r2SCAN meta-GGA gives the 119Sn Mössbauer spectrum of ZrSnS2 in P63/mmc, no. 194 an isomer shift (IS) at the Sn site relative to CaSnO3 or SnO2 of 3.17 mm/s, a quadrupole splitting ΔEQ of Sn of -1.04 mm/s, an electric field gradient (EFG) Vzz at tin nuclei of 12.6 ×10²¹ V/m² and an asymmetry parameter of the electric field gradient at Sn of 0.00.
r2SCAN meta-GGA gives Nb14RhPd in Cmmm, no. 65 a CIELAB lightness of 84, a CIE 1976 a* coordinate of 0.00, a CIE b* of 7 and a CIELAB chroma C* of 7.
r²SCAN+rVV10 gives 1T-VS2 in P-3m1 a reflectivity at 450 nm of 32 %, a reflectivity at 550 nm of 44 %, a reflectivity at 633 nm of 42 % and a reflectivity at 650 nm of 42 %.
r2SCAN meta-GGA predicts that RbNa5Be8O11 in P-1, no. 2 has a me* of 0.58 m₀.
r2SCAN meta-GGA predicts that Rb2AlH5 in P4/mmm has a magnitude of the Al quadrupole coupling constant of 13.0 MHz and a highest-frequency Al NQR line of 3.91 MHz.
r2SCAN meta-GGA gives TmHg in Pm-3m an average net Bader charge per Tm atom of 1.58 e and an average net Bader charge per Hg atom of -1.58 e.
r2SCAN meta-GGA gives BaMgPt2In in I-4m2, no. 119 a number of 5p electrons per barium atom in filled states of 6.0, a band center ε_5p − EF of occupied Ba states of -13.47 eV, a number of 5d electrons per platinum atom in filled states of 9.3, a band center ε_5d − EF of occupied Pt states of -3.09 eV, a number of 5s electrons per indium atom in filled states of 1.5 and a band center ε_5s − EF of occupied In states of -5.80 eV.
HSE06 hybrid DFT gives Ta2MoO6 in P-31m a calculated minimum direct energy gap of 1.26 eV.